Task: estimate the HSE06 result for a (100) slab of Mg2LaZn4 (space group I4/mmm) (slab thickness = 10.4 Å).
Answer: computed VBM–CBM gap 0.0 eV

Task: estimate the HSEsol result for a (010) slab of dinickel silicide (space group Pmmn) (slab thickness = 9.4 Å).
Answer: E_vac − E_F 5.1 eV
Measurements on Ni2Si (Pnma) find a work function of 4.94 eV.

Task: estimate the PBEsol result for the (110) surface of TaTe2Br2 (space group C2/m) (11.1 Å film).
Answer: mean nearest-neighbour distance 2.693 angstrom, separation of the film's two opposite outermost atomic planes 10.99 angstrom and shortest interatomic contact 2.502 angstrom

Q: What does HSE03 give for a (11-20) slab of Hf2CSe (space group R3m) (slab thickness = 8.4 Å)?
A: The N(E) within ~0.2 eV of E_F is 0.237 states/eV per atom.

Q: What does r2SCAN give for Ni2Al9 (space group P21/c)?
A: The length of lattice vector a is 6.157 angstrom, the lattice parameter b is 6.205 angstrom and the lattice parameter c is 8.614 angstrom.

Q: What does MS-B86bl give for the Cd_Bi defect in Pt5InBi (space group P4/mmm) (sublattice concentration 1/4)?
A: The N(E) within ~0.4 eV of E_F is 0.489 states/eV per atom.

Q: What does TM give for vanadium at the W position in tungsten diarsenide (space group C2/m) (sublattice concentration 1/12)?
A: The N(E) within ~0.4 eV of E_F is 0.424 states/eV per atom.

Q: What does HSE12s give for a (110) slab of YMoN3 (space group Pmc21) (slab thickness = 12.1 Å)?
A: The computed direct gap E_g,dir is 2.349 eV.

Task: estimate the r2SCAN result for the Al_Co defect in CoNiSi4 (space group Pmmn) (sublattice concentration 1/4).
Answer: N(E) within ~0.4 eV of E_F 0.301 states/eV per atom

Task: estimate the HSE06 result for the (110) surface of Ti4MoCo3 (space group P4/mmm) (6.4 Å film).
Answer: E_vac − E_F 4.4 eV

Q: What does PBEsol give for a (11-20) slab of BaPdNiZn (space group R3m) (slab thickness = 8.6 Å)?
A: The surface formation energy is 1.0 J m⁻².

Q: What does r2SCAN give for a (010) slab of KAuSe (space group Cmcm) (slab thickness = 16.3 Å)?
A: The ionization potential is 4.6 eV.

Q: What does r2SCAN give for Co4Ni5Pt (space group Amm2)?
A: The K_0 is 223 GPa.

Task: estimate the r2SCAN result for the V_Pt[0] defect (site 3 of 4) in HfPt9Sn2 (space group P4/mmm) (24-atom host supercell) (remark: doubtful: the average over energy may be far from the value at the Fermi level itself, and can even change the other way).
Answer: N(E) within ~0.4 eV of E_F 0.326 states/eV per atom

Task: estimate the HSE06 result for the C_S defect (site 4 of 5) in zinc sulfide (space group Cm) (sublattice concentration 1/20).
Answer: computed largest E_g near the Fermi energy 2.202 eV, computed gap between the highest occupied and lowest unoccupied levels 0.000 eV, total magnetic moment per cell 2 μ_B and maximum spin magnetic moment on a single atom 0.650 μ_B
In the lab, undoped ZnS (zincblende, F-43m) shows a band gap of 3.54 eV (300 K, direct).

Q: What does r2SCAN+rVV10+SOC give for Hg substituting for In (site 6 of 7) in In7GaAs6Sb2 (space group Pm) (1 in 14) (remark: doubtful: it includes the strain energy of another functional's geometry)?
A: The ΔE_sub is 1.2 eV.

Task: estimate the TASK result for a (100) slab of Rb2MgCl2Br2 (space group I4/mmm) (slab thickness = 10.0 Å).
Answer: ionization potential 6.1 eV

Q: What does MS0 give for a (100) slab of Ag2ZnSiO4 (space group I-4) (slab thickness = 7.4 Å) (remark: doubtful: it includes the strain energy of another functional's geometry)?
A: The surface formation energy is 0.9 J m⁻².

Task: estimate the LDA result for an atomically thin sheet of ScSbS3 (space group P21/m) (2 monolayers).
Answer: electron affinity χ 5.2 eV

Q: What does PBEsol give for a neutral P vacancy (next to 4 Ga) in In3Ga5P2Sb6 (space group Pmm2) (32-atom cell) (remark: doubtful)?
A: The total magnetic moment per cell is 0.153 μ_B and the maximum spin magnetic moment on a single atom is 0.012 μ_B.

Q: What does HISS give for a (10-10) slab of NiAs-type cobalt(II) sulfide (space group P63/mmc) (slab thickness = 14.3 Å)?
A: The computed VBM–CBM gap is 0.0 eV.

Task: estimate the PBEsol result for Cu3BiS4 (space group Pmn21).
Answer: N(E) within ~0.4 eV of E_F 0.627 states/eV per atom

Q: What does LDA give for the (100) surface of Ag3AsSe4 (space group Pmn21) (8.0 Å film)?
A: The ionization potential is 5.1 eV.

Q: What does PBEsol give for HfZr2Zn3 (space group P4/mmm)?
A: The K_0 is 122 GPa.

Q: What does r2SCAN give for Cu substituting for Ir in Zr2IrCo3 (space group R-3m) (1 in 4)?
A: The N(E) within ~0.4 eV of E_F is 0.878 states/eV per atom, the spin polarisation near the Fermi level is -14.34 % and the maximum spin magnetic moment on a single atom is 1.572 μ_B.

Task: estimate the HISS result for a (100) slab of CaSc2Pd2 (space group P4/mbm) (slab thickness = 11.7 Å) (remark: doubtful: it includes the strain energy of another functional's geometry).
Answer: surface formation energy 1.1 J m⁻²

Q: What does HSE06 give for MgZn2SSe2 (space group P3m1)?
A: The computed direct gap E_g,dir is 2.584 eV.

Q: What does r2SCAN+D3(BJ) give for AgGaP2SeS5 (space group P1)?
A: The strong-absorption onset (α = 10 μm⁻¹) is 2.921 eV, the R at 589 nm is 24.91 %, the 589 nm refractive index is 2.977, the k (589 nm) is 0.207, the 193 nm refractive index is 2.499 and the k (193 nm) is 1.661.

Q: What does HSE06 give for the (100) surface of Nb6PtGa (space group I4/mmm) (4.8 Å film)?
A: The E_vac − E_F is 4.5 eV.

Q: What does r2SCAN+rVV10 give for the Ta_V defect (next to 4 Co, 6 Ga and 4 V) in V3Co2Ga2 (space group R-3m) (sublattice concentration 1/12) (remark: doubtful: it includes the strain energy of another functional's geometry)?
A: The ΔE_sub is 0.9 eV.

Task: estimate the BEEF-vdW result for the Ti_V defect in magnesium orthovanadate (space group Cmce) (sublattice concentration 1/4).
Answer: total magnetic moment per cell 1 μ_B and maximum spin magnetic moment on a single atom 0.264 μ_B

Q: What does r2SCAN+SOC give for the Sb_Ti defect in C54 titanium disilicide (space group Fddd) (sublattice concentration 1/12)?
A: The N(E) within ~0.4 eV of E_F is 0.369 states/eV per atom.